La6SbTe3S2 [C2/m, No. 12] was studied in r2SCAN, where its D(E) averaged from about 0.4 eV below to about 0.4 eV above E_F equals 0.519 states/eV per atom.
Ta8Pb [I4/mmm] was studied in r2SCAN (remark: doubtful: the cell's symmetry or starting geometry may have kept it from a lower structure), where its D(E) averaged from about 0.4 eV below to about 0.4 eV above E_F equals 0.891 states/eV per atom.
A neutral Zn vacancy in La6RhZn2 [P-62m] (27-atom cell) was studied in HSE06, where its D(E) averaged from about 0.4 eV below to about 0.4 eV above E_F equals 1.018 states/eV per atom.
Within r2SCAN, SrCuAs [P-6m2, No. 187] is found to have a D(E) averaged from about 0.4 eV below to about 0.4 eV above E_F of 0.198 states/eV per atom, a Hill shear modulus of 43.09 GPa, a modulus of elasticity (Hill average) of 105.6 GPa, a c11 of 147.9 GPa, a c12 of 42.22 GPa and a c13 of 24.95 GPa.
Sn_Zr (q = 0) (site 2 of 2) in Zr2Sn [Pnma, No. 62] (24-atom cell) was studied in r2SCAN, where its D(E) averaged from about 0.4 eV below to about 0.4 eV above E_F equals 0.714 states/eV per atom.
Within r²SCAN+rVV10, V_Co (q = 0) in D019 Co3Pt [P6_3/mmc, No. 194] (24-atom cell) is found to have a D(E) averaged from about 0.4 eV below to about 0.4 eV above E_F of 0.704 states/eV per atom, a DOS spin polarization near E_F of -63.32 %, a total spin magnetic moment of the cell of 35.11 μB and a highest spin magnetic moment among all atomic sites of 2.100 μB.
Within r2SCAN, Sn_In (next to 11 Au and 1 In) in Au8In3 [C2/m, No. 12] (1 in 9) is found to have a D(E) averaged from about 0.4 eV below to about 0.4 eV above E_F of 0.280 states/eV per atom.
Within BLYP, BaCuMnSe3 [Cmcm] is found to have a D(E) averaged from about 0.4 eV below to about 0.4 eV above E_F of 0.390 states/eV per atom, a DOS spin polarization near E_F of 79.24 % and a highest spin magnetic moment among all atomic sites of 3.817 μB.
Within HSE06, Ir6Cu6Al11Ga [P1] (close pair) is found to have a D(E) averaged from about 0.4 eV below to about 0.4 eV above E_F of 0.064 states/eV per atom.
Within HSE12, F_O in HfZr3O [R-3m, No. 166] (1 in 7) is found to have a D(E) averaged from about 0.4 eV below to about 0.4 eV above E_F of 0.497 states/eV per atom.
Within r²SCAN+rVV10, Ni_Pt (site 1 of 4) in La3YPt8 [Cm, No. 8] (1 in 24) is found to have a D(E) averaged from about 0.4 eV below to about 0.4 eV above E_F of 0.474 states/eV per atom.
Within WC, Ta substituting for Hf in Hf2ZrIr9 [P4/mmm] (1 in 4) is found to have a D(E) averaged from about 0.4 eV below to about 0.4 eV above E_F of 0.684 states/eV per atom.